formula; space group; system; method; result
K1 S2 Y1; #166; +1% isotropic strain within the (11-20) plane; WC; "energy relative to the unstrained structure 1.553 meV atom⁻¹; mean in-plane stress σ∥ (positive = tensile) 0.968 GPa"
MgCN2 (magnesium cyanamide); #166; +2% isotropic strain within the (11-20) plane; DFT (PBEsol); "energy relative to the unstrained structure 7.170 meV atom⁻¹; mean in-plane stress σ∥ (positive = tensile) 5.416 GPa"
Cd1 Mg2 Se2 Te1; #36; -1% strain applied along the [100] axis; PET-OMat-S (machine-learned potential); "energy relative to the unstrained structure 0.399 meV atom⁻¹; applied uniaxial stress (σ > 0 for tension) -0.440 GPa"
Al2 Fe1 Ir2 Pd1 Ti2; #115; -1% isotropic strain within the (001) plane; SevenNet-l3i5 (machine-learned potential); "energy relative to the unstrained structure 0.553 meV atom⁻¹; mean in-plane stress σ∥ (positive = tensile) -0.555 GPa"
Mg2C; Fm-3m; +0.75% biaxial strain in the (110) plane; r2SCAN+D4; "energy relative to the unstrained structure 1.083 meV atom⁻¹; mean in-plane stress σ∥ (positive = tensile) 1.726 GPa"
ordered SnSe0.5S1.5; #166; biaxially strained by +2.4% in the (0001) plane, cell otherwise fixed; SCAN+rVV10; "energy relative to the unstrained structure 9.584 meV atom⁻¹; mean in-plane stress σ∥ (positive = tensile) 2.538 GPa"
Ga4TeSeS2; Cm; +2% biaxial strain in the (100) plane; DFT (LDA); "energy relative to the unstrained structure 6.279 meV atom⁻¹; mean in-plane stress σ∥ (positive = tensile) 2.110 GPa"
1T-HfS2; P-3m1; +1.5% biaxial strain in the (0001) plane; rev-vdW-DF2; "energy relative to the unstrained structure 4.775 meV atom⁻¹; mean in-plane stress σ∥ (positive = tensile) 2.386 GPa"